When orthorhombic FrLa2CuS4 (Cmcm, orthorhombic) is calculated with r2SCAN+rVV10, the average atomic basin volume of francium from Bader analysis is 38.3 Å³, the average atomic basin volume of lanthanum from Bader analysis is 21.5 Å³, the average atomic basin volume of copper from Bader analysis is 14.3 Å³ and the average atomic basin volume of sulfur from Bader analysis is 30.7 Å³. When CsLiMnS2 (I-4m2) is calculated with r2SCAN, the formation energy from the elements is -1.42 eV per atom. When monoclinic Ti2TaC2 (C2/c, monoclinic) is calculated with r2SCAN, the C44 is 120 GPa, the C55 is 191 GPa, the C66 is 103 GPa, the C15 is -32.3 GPa, the C25 is 0.9 GPa and the C35 is -2.1 GPa. When monoclinic Na2AgNiF6 (P2_1/c, monoclinic) is calculated with r2SCAN+U, the effective hole mass along the ab-plane normal is 0.87 m₀, the hole effective mass along b is 3.4 m₀ and the hole effective mass along [100] is 4.0 m₀. We ran r2SCAN on hexagonal Ag2ZnAl3 (P6_3/mmc, hexagonal) and found that its C11 is 122 GPa, its C12 is 88.7 GPa, its C13 is 65.6 GPa, its C33 is 193 GPa and its C44 is 25.0 GPa. We ran r2SCAN on monoclinic VMoSi4 (C2/m, monoclinic) and found that its incompressibility is 202 GPa. When orthorhombic TmAu (Cmcm, orthorhombic) is calculated with r2SCAN, the average atomic basin volume of thulium from Bader analysis is 15.9 Å³ and the average atomic basin volume of gold from Bader analysis is 29.1 Å³. We ran r2SCAN on tetragonal Fe2NiAl (P4/mmm, tetragonal) and found that its CIE 1976 lightness is 78, its a* is 4, its b* is -2 and its chroma in the CIE L*a*b* colour space is 4.